{"formula": "O-deficient site (V_O) with added H close to the a-La₂O₃/a-SiO₂ interface", "case": "z = 6.0 Å into amorphous SiO₂, with z = 0 at interface 1", "xc": "TASK", "remark": "one site in one model; includes a wider rearrangement of the stack; the same calculation in HSE06 missed its lab check", "E_t − E_v (+1/0), a-La₂O₃ [eV]": 2.41, "E_t − E_v (0/-1), a-La₂O₃ [eV]": 3.22}